{"compound": "rhombohedral SrGa2P2", "space_group": "R-3m, no. 166", "method": "r2SCAN meta-GGA", "vibrational contribution to the free energy at 50 K [meV per atom]": 36, "vibrational contribution to the free energy at 100 K [meV per atom]": 33, "vibrational contribution to the free energy at 200 K [meV per atom]": 16, "vibrational contribution to the free energy at 298 K [meV per atom]": -10, "vibrational contribution to the free energy at 600 K [meV per atom]": -135, "vibrational contribution to the free energy at 1000 K [meV per atom]": -358}